| compound | case | method | remark | result |
|---|---|---|---|---|
| vitreous MgAl<sub>2</sub>O<sub>4</sub> | reaction Al-O + H2O → Al-OH + H-O of one molecule with one Al-O bond, after reaction at a single typical 1.78 Å bond, target Al originally 4-fold coordinated by O, leaving O 3-fold by Al at 112° and 117° to the bond | r2SCAN+rVV10 | a learned potential made the glass; other bonds change too; the attacked bond doesn't fully break | distance of the departing oxygen atom from the attacked aluminum atom 2.09 Å; interatomic distance from the attacked Al center to the O of the reacting molecule 1.79 Å; distance between the O of the molecule and the transferred H 2.96 Å; d(O_leaving–H_transferred) 0.98 Å |
| vitreous HfAl<sub>2</sub>O<sub>5</sub> | reaction Al-O + HF → Al-F + H-O of one molecule with one Al-O bond, at one 1.88 Å bond picked for a low product, with the attacked Al bonded to 6 O, and the leaving O to 3 Al at angles of 89° and 120° to the bond, in the product | r2SCAN+rVV10 | a learned potential made the glass; other bonds change too; the molecule falls apart with no barrier | distance of the departing oxygen atom from the attacked aluminum atom 4.10 Å; interatomic distance from the attacked Al center to the F of the reacting molecule 1.79 Å; distance between the F of the molecule and the transferred H 2.52 Å; d(O_leaving–H_transferred) 0.99 Å |
| amorphous Zr2Al2O7 | reaction Al-O + HF → Al-F + H-O of one molecule with one Al-O bond, at one 1.75 Å bond picked for a low transition state, with the attacked Al bonded to 4 O, and the leaving O to 2 Al and 1 Zr at angles of 108° and 112° to the bond, in the product | r2SCAN+rVV10 | a learned potential made the glass; other bonds change too; the molecule falls apart with no barrier; the attacked bond doesn't fully break | distance of the departing oxygen atom from the attacked aluminum atom 1.83 Å; interatomic distance from the attacked Al center to the F of the reacting molecule 2.32 Å; distance between the F of the molecule and the transferred H 1.89 Å; d(O_leaving–H_transferred) 0.97 Å |
| vitreous Al<sub>2</sub>O<sub>3</sub> | reaction Al-O + NH3 → Al-NH2 + H-O of one molecule with one Al-O bond, after reaction at a single typical 1.82 Å bond, target Al originally 5-fold coordinated by O, leaving O 3-fold by Al at 118° and 132° to the bond | r2SCAN+rVV10 | a learned potential made the glass; other bonds change too; the attacked bond doesn't fully break | distance of the departing oxygen atom from the attacked aluminum atom 1.86 Å; interatomic distance from the attacked Al center to the N of the reacting molecule 1.91 Å; distance between the N of the molecule and the transferred H 2.55 Å; d(O_leaving–H_transferred) 0.98 Å |
| amorphous Al2SiO5 | reaction Al-O + HF → Al-F + H-O of one molecule with one Al-O bond, at one 1.8 Å bond picked as typical, with the attacked Al bonded to 4 O, and the leaving O to 1 Si and 2 Al at angles of 92° and 138° to the bond, at the transition state | r2SCAN+rVV10 | a learned potential made the glass; other bonds change too | distance of the departing oxygen atom from the attacked aluminum atom 1.84 Å; interatomic distance from the attacked Al center to the F of the reacting molecule 2.14 Å; distance between the F of the molecule and the transferred H 1.18 Å; d(O_leaving–H_transferred) 1.15 Å |